First-principles data

HISS+SOC gives monoclinic Ge6Se5Te (C2/m) a theoretical smallest direct gap of 0.406 eV. r²SCAN+rVV10 predicts that rhombohedral CdZn4S4Te (R3m) has a theoretical smallest direct gap of 0.590 eV. r²SCAN predicts that monoclinic Ca3MoO6 (C2/m) has a theoretical smallest direct gap of 2.730 eV. Measurements on unstrained SnO2 (rutile, P42/mnm) find a band gap of 3.5 eV. SOGGA gives tetragonal rutile SnO2 (+4.5% [001]/[110] shear strain) a theoretical smallest direct gap of 0.909 eV.